DFT results

We ran LAK on r2SCAN geometries on an O atom (bonded to 2 Ga and 2 Zn; 2.68 Å from the defect) at an O vacancy holding one H (charge +1; as H on metal; the missing O was bonded to 1 In and 2 Ga; nearest metals Ga at 1.5 Å, Ga at 2.0 Å, In at 2.5 Å, In at 3.2 Å and Ga at 3.6 Å) in a-InGaZnO₄ (cooling rate 3 K/ps) (remark: such values missed their lab check; a learned potential made the glass; includes a lasting rearrangement of the glass) and found that its ¹⁷O QCC (C_Q) is -2.43 MHz.